Calculated properties

PdSi3P2 in P1 / r2SCAN / conduction-band effective mass at 9° from [1−1−1]: 0.11 m_e / conduction-band effective mass at 13° from [101]: 0.21 m_e / conduction-band effective mass at 12° from [110]: 1.4 m_e
CsHg(NO3)Cl2 in P6_3/mmc, hexagonal / r2SCAN / ab-plane effective electron mass: 1.3 m_e / me* along c: 1.0 m_e
C12H10N2O7S2Zn2 in P-1, triclinic / r2SCAN+rVV10 / electron effective mass at 3° from the b axis: 3.6 m_e / conduction-band effective mass 3° off the bc-plane normal: 27 m_e
Li5TcO6 in C2/m, monoclinic / r2SCAN / electron effective mass along [010]: 1.5 m_e / effective mass of electrons at an angle of 2° to the crystallographic a axis: 1.7 m_e / electron effective mass at 2° from c*: 2.7 m_e
Rb4Ca3F10 in I4/mmm / r2SCAN / ab-plane effective electron mass: 0.53 m_e / me* along c: 0.96 m_e
NiCo3O8 in R-3m, rhombohedral / r2SCAN+U+rVV10 / ab-plane effective electron mass: 3.1 m_e
Ca3Se2S in Immm, orthorhombic / r2SCAN+rVV10 / electron effective mass along [010]: 0.39 m_e / electron m* (∥ a): 0.41 m_e / me* along c: 0.42 m_e
Sr2VO3(PO4) in Cm / r2SCAN / electron effective mass at 14° from c*: 5.2 m_e / electron effective mass along [010]: 11 m_e / effective mass of electrons at an angle of 14° to the crystallographic a axis: 18 m_e